Simulation summary

* gaseous MgCl(NH2), name: amidochloromagnesium: ωB97M-V//ωB97X-D3(BJ) (remark: not checked against measurements) first vertical ionization energy 9.26 eV, IP_ad 8.97 eV, vertical first electron affinity 0.08 eV, EA_ad 0.49 eV, vertical detachment energy of the anion 1.17 eV
* gaseous SiCl(OH), name: chloro(hydroxo)silicon: B2GP-PLYP-D3(BJ)//ωB97X-D3(BJ) (remark: not checked against measurements) first vertical ionization energy 10.02 eV, IP_ad 9.31 eV, vertical first electron affinity 0.12 eV, EA_ad 0.40 eV, vertical detachment energy of the anion 0.66 eV
* gaseous HCOOH, name: formic acid: r²SCAN-D4//ωB97X-D3(BJ) (remark: this method's mean absolute error is over its lab check's limit) first vertical ionization energy 11.25 eV
* gaseous CoF2, name: cobalt difluoride: B2GP-PLYP-D3(BJ)//ωB97X-D3(BJ) (remark: not checked against measurements) first vertical ionization energy 11.58 eV, IP_ad 11.34 eV
* gaseous HCHO, name: formaldehyde: PBE0-D3(BJ)//ωB97X-D3(BJ) first vertical ionization energy 10.76 eV, IP_ad 10.67 eV
* gaseous NbF5(PH3), name: pentafluoro(phosphine)niobium: PBE0-D3(BJ)//ωB97X-D3(BJ) (remark: not checked against measurements) first vertical ionization energy 11.62 eV, vertical first electron affinity 0.77 eV, EA_ad 1.59 eV, vertical detachment energy of the anion 2.27 eV
* gaseous Cu(acac), name: (acetylacetonato)copper: B2GP-PLYP-D3(BJ)//ωB97X-D3(BJ) (remark: not checked against measurements; the double hybrid and the other functionals disagree) first vertical ionization energy 8.88 eV, IP_ad 8.41 eV
* gaseous BMe2(NHMe), name: dimethyl(methylamino)borane: CCSD(T)//ωB97X-D3(BJ) first vertical ionization energy 9.68 eV
* gaseous Ru(OH)4, name: tetrahydroxoruthenium: r²SCAN-D4//ωB97X-D3(BJ) (remark: not checked against measurements) first vertical ionization energy 8.59 eV, IP_ad 8.21 eV, vertical first electron affinity 0.47 eV, EA_ad 2.47 eV, vertical detachment energy of the anion 2.64 eV
* gaseous OCH3, name: methoxy radical: r²SCAN-D4//ωB97X-D3(BJ) (remark: not checked against measurements) first vertical ionization energy 10.58 eV, first adiabatic ionization energy (cation relaxes to a rearranged structure) 7.44 eV, vertical first electron affinity 1.17 eV, vertical detachment energy of the anion 1.50 eV
* gaseous SiH3(OMe), name: methoxysilane: CCSD(T)//ωB97X-D3(BJ) (remark: not checked against measurements) first vertical ionization energy 10.87 eV, IP_ad 10.29 eV
* gaseous AlEt2, name: diethylaluminium: B2GP-PLYP-D3(BJ)//ωB97X-D3(BJ) (remark: not checked against measurements) first vertical ionization energy 6.79 eV, vertical first electron affinity 0.62 eV, EA_ad 0.90 eV, vertical detachment energy of the anion 1.12 eV
* gaseous AlMe(acac), name: (acetylacetonato)(methyl)aluminium: r²SCAN-D4//ωB97X-D3(BJ) (remark: not checked against measurements) first vertical ionization energy 6.17 eV, IP_ad 5.00 eV, vertical first electron affinity 0.45 eV
* gaseous HfI2, name: hafnium diiodide: B2GP-PLYP-D3(BJ)//ωB97X-D3(BJ) (remark: not checked against measurements) first vertical ionization energy 7.53 eV, IP_ad 7.11 eV, EA_ad 1.51 eV
* gaseous ZrBr, name: zirconium monobromide: B2GP-PLYP-D3(BJ)//ωB97X-D3(BJ) (remark: a ground state's spin is unsure) first vertical ionization energy 6.52 eV
* gaseous PtF4, name: platinum tetrafluoride: B2GP-PLYP-D3(BJ)//ωB97X-D3(BJ) (remark: not checked against measurements) first vertical ionization energy 12.48 eV, IP_ad 12.41 eV, vertical first electron affinity 4.98 eV, EA_ad 5.26 eV, vertical detachment energy of the anion 5.54 eV
* gaseous Ru(CO)3(thf), name: tricarbonyl(tetrahydrofuran)ruthenium: B2GP-PLYP-D3(BJ)//ωB97X-D3(BJ) (remark: not checked against measurements) first vertical ionization energy 7.81 eV, IP_ad 6.98 eV, vertical first electron affinity 0.29 eV, EA_ad 0.93 eV, vertical detachment energy of the anion 2.08 eV
* gaseous SnMe3(vinyl), name: trimethyl(vinyl)tin: PBE0-D3(BJ)//ωB97X-D3(BJ) (remark: not checked against measurements) first vertical ionization energy 9.05 eV, IP_ad 8.41 eV
* gaseous FeF2(CO)3, name: tricarbonyldifluoroiron: B2GP-PLYP-D3(BJ)//ωB97X-D3(BJ) (remark: not checked against measurements) first vertical ionization energy 9.00 eV, vertical first electron affinity 0.01 eV
* gaseous TeH(vinyl), name: hydrido(vinyl)tellurium: PBE0-D3(BJ)//ωB97X-D3(BJ) (remark: not checked against measurements) first vertical ionization energy 8.25 eV, IP_ad 8.09 eV
* gaseous Cu(CNMe), name: (methyl isocyanide)copper: ωB97M-V//ωB97X-D3(BJ) (remark: not checked against measurements) first vertical ionization energy 5.35 eV, IP_ad 5.34 eV, adiabatic EA (anion relaxes to weakly associated fragments) 0.89 eV, anion VDE (anion is a weakly bound complex of fragments) 1.54 eV
* gaseous BO(OH), name: hydroxooxoboron: r²SCAN-D4//ωB97X-D3(BJ) (remark: not checked against measurements) first vertical ionization energy 12.12 eV, IP_ad 11.74 eV
* gaseous InMe3(thf), name: trimethyl(tetrahydrofuran)indium: r²SCAN-D4//ωB97X-D3(BJ) (remark: not checked against measurements) first vertical ionization energy 8.00 eV, IP_ad 7.00 eV
* gaseous NMe, name: methylnitrogen: ωB97M-V//ωB97X-D3(BJ) (remark: not checked against measurements) first vertical ionization energy 10.92 eV, first adiabatic ionization energy (cation relaxes to a rearranged structure) 7.56 eV